At the r²SCAN level, GaAl3P3Sb [Cm] (-1% uniaxial strain along [010]) (remark: without LO-TO splitting) shows a top optical phonon of 424 cm-1.
At the PBEsol level, La4IrZn3 [P4/mmm] (remark: without LO-TO splitting) shows a top optical phonon of 155 cm-1.
According to r²SCAN, Zn3MoO6 [R3] (remark: without LO-TO splitting) has a top optical phonon of 802 cm-1.
According to PBEsol, ScZrRuPt [F-43m] (+2% biaxial strain in the (001) plane, other dimensions held) (remark: without LO-TO splitting) has a top optical phonon of 240 cm-1.
According to PBEsol, HfNbZnC [P-3m1] (remark: without LO-TO splitting) has a top optical phonon of 647 cm-1.
According to HSE06, A15 Cr3Ge (under biaxial strain of -1.5% in the (111) plane) (remark: without LO-TO splitting) has a top optical phonon of 354 cm-1.
At the HSE06 level, TiIr2Ga [Fm-3m] (in the unit cell of MnIr2Ga) (remark: without LO-TO splitting) shows a top optical phonon of 265 cm-1.
At the PBEsol level, ordered Ga0.25Al0.75N [R3m] (remark: without LO-TO splitting) shows a top optical phonon of 816 cm-1.
According to HSE06, WAlO4 [Cmmm] (under biaxial strain of -2% in the (001) plane) (remark: without LO-TO splitting) has a top optical phonon of 951 cm-1.
At the LDA level, ZrGaAl2 [I4/mmm] (external pressure of 5 GPa) (remark: without LO-TO splitting) shows a top optical phonon of 322 cm-1.
According to r²SCAN, Nb5Hf [C2/m] (in the unit cell of Nb5V) (remark: without LO-TO splitting) has a top optical phonon of 217 cm-1.
According to PET-MAD-S 1.6 (machine-learned potential), AgHg2InSe2S2 [Cm] (remark: without LO-TO splitting) has a top optical phonon of 277 cm-1.
According to PBEsol, Rh2PtNiAl4 [R-3m] (remark: without LO-TO splitting) has a top optical phonon of 335 cm-1.
At the r²SCAN level, K2NiF2Br2 [C2/m] (remark: without LO-TO splitting) shows a top optical phonon of 468 cm-1.
At the r²SCAN level, ordered In0.75Al0.25P0.25As0.75 [R3m] (-3% uniaxial deformation along [1-100]) (remark: without LO-TO splitting) shows a top optical phonon of 366 cm-1.
At the r²SCAN level, Cu2SnTe3 [Imm2] (under biaxial strain of +2% in the (010) plane) (remark: without LO-TO splitting) shows a top optical phonon of 181 cm-1.